{"compound": "bare (0001)-oriented ruthenium surface", "system": "surface Ru atom (bonded to 9 Ru, and to Cl of the adsorbate; level with the adsorbate-free surface's top heavy atom) beside intact adsorbed HCl, 0.99 nm⁻² coverage", "method": "r²SCAN+rVV10", "remark": "at best metastable, as a reacted form is lower", "shortest bond length Ru-Ru [Å]": 2.60, "longest bond length Ru-Ru [Å]": 2.73, "bond length Ru-Cl (to the adsorbate) [Å]": 2.57}